Computed values

Task: estimate the r2SCAN result for an In atom (bonded to 5 O; to 6 O without the defect; 2.31 Å from the defect) at an O vacancy (charge +2; the missing O was bonded to 4 In; nearest metals In at 1.8 Å, In at 2.3 Å, In at 2.5 Å, In at 2.8 Å and Ga at 3.5 Å) in amorphous InGaO_x (In/Ga = 2/1) (remark: such values missed their lab check, which had only other elements; a learned potential made the glass; includes a lasting rearrangement of the glass).
Answer: ¹¹⁵In NQCC (C_Q) -299 MHz and quadrupolar asymmetry parameter ηQ 0.57

Task: estimate the PBEsol result for Mg_Hf in the Mo(110)–m-HfO₂(010)–Mo(110) capacitor stack (2.8 angstrom from the electrode's outer atomic plane at interface no. 1, bonding partners 1 Mo and 5 O, 9.4×10¹³ per square centimetre) (remark: one site in one model; includes another atom's leaving its site; another form of the defect shifts it differently; only its sign was checked against measurements).
Answer: change in n-type Schottky barrier height, ΔSBH_n (positive with rising EWF) 0.02 eV

Task: estimate the HISS result for the B_{Si} defect in sinoite (disilicon dinitride oxide) (total magnetic moment 2 μB for q = +1 and 1 μB for q = 0) (remark: such values missed their lab check).
Answer: photoluminescence linewidth at 0 K for recombination of a conduction-band electron with the defect in charge state +1 0.75 eV

Q: What does DD-r²SCAN + one-dimensional multiphonon theory with HSE06 coupling give for the (Zr_{Si} + Ga_{Si}) complex in α-quartz silica (space group P3₂21, no. 154) (spin-polarized, total moment 2 μB at charge state +1 and 1 μB at charge state 0, not the lowest-energy structure but a metastable one at charge state +1) (remark: the same atoms are lower as another defect; from an extrapolated curve; near or past the s-wave limit, so it only shows fast capture; such values missed their lab check badly, and real capture can be far faster)?
A: The direct MPE hole capture cross section at 300 K (initial charge 0) is 1.7e-14 cm².

Q: What does PBEsol give for Zr at the coincidence interface of Mo(110) with Si-terminated 3C-SiC(111) (one solute atom per 0.84 nm², matched at 6:5 surface cells, rotated by 19.5°, SiC strained by 2.3% and 0.2%) (remark: the same calculation in r2SCAN missed its lab check; an idealized interface, with no sites tried inside the SiC)?
A: The Rice-Wang strengthening energy per solute atom (positive = strengthening, negative = embrittling), solute remaining on the Mo surface is -0.24 eV.

Task: estimate the r2SCAN result for F on O's site next to Ta on Hf's site in HfZrO4 (space group Pc) (polar orthorhombic phase, Hf and Zr in alternate (001) planes, charge -2, on the O site with 2 Hf at 2.13 to 2.25 Å and 2 Zr at 2.13 to 2.26 Å).
Answer: net Bader charge of one oxygen atom located 3.7 Å from the centre of the defect -1.33 e, net Bader charge of one oxygen atom located 4.0 Å from the centre of the defect -1.34 e, net Bader charge of one oxygen atom located 4.4 Å from the centre of the defect -1.34 e, net Bader charge of one zirconium atom located 4.4 Å from the centre of the defect 2.38 e, mean Bader charge on 2 O atoms at 5.7 Å from the defect centre -1.33 e and net Bader charge of one oxygen atom located 5.9 Å from the centre of the defect -1.33 e

Q: What does optB88-vdW//rev-vdW-DF2 give for atomic Ta adsorbed on Al-terminated Al3Ta(110) precovered with 17.9 Ta per nm² (1.4 nm² cell) (remark: the same calculation in rev-vdW-DF2 missed its lab check on clean surfaces)?
A: The ΔE_form vs. Ta(s) is 0.21 eV and the coverage-induced change in adsorption energy from the clean surface (positive if weaker) is -1.94 eV.

Task: estimate the r2SCAN result for Ga_Zn-doped MgZnO₂ (Pmc2_1, 3.12% of Zn sites, 6.6×10^20 cm^-3) (chemically ordered alloy, periodic neutral impurities, r2SCAN lattice of the undoped host, spin-orbit coupling neglected) (remark: not checked against measurements).
Answer: root-mean-square matrix element for electron scattering by dopants, multiplied by the cell volume, at wavevector transfer 0.56 Å⁻¹ and 0.78 eV from the band edge 90 eV Å³

Task: estimate the transition-state theory with Eckart tunneling on r²SCAN-D4//ωB97X-D3(BJ) result for the gas-phase abstraction Ir(EtCp)(CO)2 + Cl → Ir(cyclo[C(CH2CH2)CHCHCHCH])(CO)2 + HCl (remark: not checked against measurements; the pair may be trapped as a complex).
Answer: log10(k∞/cm³ molecule⁻¹ s⁻¹) at 100 °C -9.4, log10(k∞/cm³ molecule⁻¹ s⁻¹) at 200 °C -9.4, log10(k∞/cm³ molecule⁻¹ s⁻¹) at 300 °C -9.4 and log10(k∞/cm³ molecule⁻¹ s⁻¹) at 400 °C -9.4

Task: estimate the ωB97X-D3(BJ) result for the gas-phase protolysis RhF6 + CH3SH → Rh(CH3S)F5 + HF (remark: spin-contaminated; a ground state's spin is unsure; a species has a lower, rearranged form).
Answer: d(Rh–S) of the new bond in the first product 2.35 Å, Rh–S Mayer bond order in the first product (new bond) 0.74 and q_Rh (Hirshfeld, product 1) 0.81 e

Task: estimate the r2SCAN result for the Bᵢ defect in cubic hafnium carbide (space group Fm3̄m, no. 225) (lowest-energy site, B coordinated by 3 C and 1 Hf).
Answer: Bader charge on B 0.93 e and B Bader volume 4.2 Å³

Q: What does r2SCAN give for cubic strontium fluoride (space group Fm3̄m, no. 225) (CaF2-type, under pure shear stress on (001) along [100])?
A: The change in volume when sheared to 1.4% strain is 0.0 %, the change in volume when sheared to 3.5% strain is 0.0 %, the change in volume when sheared to 7% strain is 0.1 %, the change in volume when sheared to 10.5% strain is 0.3 %, the change in volume when sheared to 14% strain is 0.5 % and the change in volume when sheared to 17.5% strain is 0.8 %.

Q: What does HSE06 give for the (Si_{Hf} + In_{Hf}) complex in monoclinic hafnium oxide (space group P2₁/c, no. 14) (lowest-energy structure taken separately for each charge) (remark: not checked against measurements)?
A: The algebraically smallest eigenvalue of Pij, the elastic dipole tensor, in the -1 charge state with EF at the valence-band edge (positive if the crystal expands) is -13.8 eV, the intermediate principal value of the elastic dipole tensor (positive = expansive) for charge state -1, Fermi level at the VBM is 5.9 eV and the highest principal component of the elastic dipole tensor, P_max (charge state -1, Fermi level at the valence band maximum, positive for expansion of the host) is 12.2 eV.

Q: What does PBEsol give for Ru substituting for Ni at the Σ5 (210)[001] symmetric tilt grain boundary in fluorite NiSi₂ (A = 1.30 nm² per solute) (remark: not checked against measurements; the cut leaves faces that lie above the crystal's plain ones)?
A: The change in Griffith work of interfacial separation per solute atom (Rice-Wang, negative if embrittling), solute kept at the site where cleavage finds it is 0.84 eV.

Q: What does DD-PBE0 on HSE06 geometries give for Cr on Al's site in alpha-Al2O3 (space group R-3c) (charge -1, spin 2, about C1 symmetry, nucleus: Al with 6 O at 1.86 to 1.99 Å, 3.46 Å from the atom with the most spin) (remark: the isotropic part lacks core polarization)?
A: The isotropic ²⁷Al HFCC is 2.51 MHz and the ²⁷Al dipolar hyperfine coupling b (A∥ = a_iso + 2b) is 0.58 MHz.

Task: estimate the HSE06 on r²SCAN geometries result for a Ga atom (bonded to 5 O; 2.54 Å from the defect) at interstitial H (charge -1; as a hydroxyl; nearest metals Ga at 2.5 Å, Ga at 2.5 Å, Ga at 2.7 Å, Ga at 3.2 Å and Ga at 3.2 Å) in amorphous Ga₂O₃ (a-Ga₂O₃) (remark: such values missed their lab check; a learned potential made the glass; metals trap two of the electrons).
Answer: quadrupole interaction constant C_Q of the ⁷¹Ga nucleus -15.2 MHz

Q: What does r2SCAN give for a Si dangling bond (backed by three C) with B in place of the Si near the interface of SiO2 on the polar faces of 4H-SiC (model 3) (0.7 Å into the 4H-SiC from interface 1, the Si face, (0001), of 4H-SiC against SiO2) (remark: one site in one model; shallow levels aren't counted)?
A: The energetically favored charge state across the whole 4H-SiC bandgap is 0.00 e.

Task: estimate the LAK on r²SCAN geometries result for an In atom (bonded to 4 O; to 5 O without the defect; 2.40 Å from the defect) at an O vacancy holding one H (charge +1; as H on metal; the missing O was bonded to 2 In and 2 Zn; nearest metals Zn at 1.9 Å, In at 2.0 Å, Zn at 2.3 Å, In at 2.4 Å and Ga at 3.4 Å) in a-InGaZnO₄ (cooling rate 3 K/ps) (remark: such values missed their lab check, which had only other elements; a learned potential made the glass).
Answer: ¹¹⁵In NQCC (C_Q) 337 MHz

Q: What does CCSD(T)//ωB97X-D3(BJ) give for the gas-phase ion-pair formation e⁻ + Zr(NMe2) → Zr⁻ + NMe2⁺ (rearranged) + e⁻ (remark: not checked against measurements; a ground state's spin is unsure; an atom's spin-orbit lowering may be too small)?
A: The thermochemical onset at 0 K is 9.05 eV.

Task: estimate the r²SCAN+rVV10 result for the reaction N-SiH2(NEt2)* + NH2 → N-SiH2(NEtCHMe)* + NH3 (hydrogen abstraction by a radical; following N-H* + SiH2(NEt2)2 → N-SiH2(NEt2)* + HNEt2; the grafted Si is bonded to one NH of the surface) on β-Si₃N₄(0001) functionalized with 6.0 NH₂ and 6.0 NH per square nanometer (slab area 1.50 nm² per cell) (remark: not checked against measurements).
Answer: E(TS) − E(adsorbed reactants) 0.01 eV, ΔE‡ relative to separated reactants -0.11 eV, E(TS) − E(adsorbed products) 0.85 eV and overall barrier height including desorption, max(Ej − Ei) over all states i and later states j 0.16 eV

Q: What does PBEsol on HSE06 geometries give for the (Hᵢ + Zn_{Sn}) complex in rutile tin dioxide (charge 0, spin 1/2, about C1 symmetry, nucleus: O with 2 Sn at 2.15 to 2.16 Å and 1 Zn at 2.35 Å, with the most spin)?
A: The ¹⁷O Fermi contact term is -20.3 MHz, the anisotropic part b of the ¹⁷O hyperfine interaction (A∥ = a_iso + 2b) is -78.7 MHz, the ¹⁷O quadrupole coupling constant is -5.37 MHz and the integrated spin magnetization in the atom's Voronoi volume is 0.554 electrons.

Q: What does harmonic transition-state theory on r²SCAN+rVV10//rev-vdW-DF2 give for the bond scission of adsorbed BBr₂ that gives BBr* and Br* on molybdenum (111) (remark: the same calculation in rev-vdW-DF2 missed its lab check on barriers; no saddle was found on the path; a reactant or product has no intact minimum; further bonds break past the saddle)?
A: The log10 kf(200 °C) in s⁻¹ is 13.0, the log10 kf(300 °C) in s⁻¹ is 13.1 and the log10 kf(400 °C) in s⁻¹ is 13.1.

Task: estimate the PBEsol + Kubo-Greenwood result for randomly placed Cl atoms on Cu sites in Cu (space group Fm-3m) (12.0 per 100 lattice sites, atoms at rest, averaged over directions) (remark: the lattice partly rebuilt itself on relaxing; a cell changed shape, which a film might not allow).
Answer: residual (zero-temperature) resistivity 107 uOhm cm and specific residual resistivity of the defects ρ0/c 8.9 μΩ cm per % of sites

Q: What does r2SCAN give for near-interfacial F_i defect in an a-HfO₂/a-InGaZnO₄ stack (5.0 Å into the amorphous InGaZnO4 from interface 2, bonded to 1 In + 1 Zn at charge -1, Fermi level at the VBM of amorphous InGaZnO4, against F2 molecules) (remark: one site in one model; not checked against measurements)?
A: The formation energy of the defect with charge q = -1 is -0.99 eV.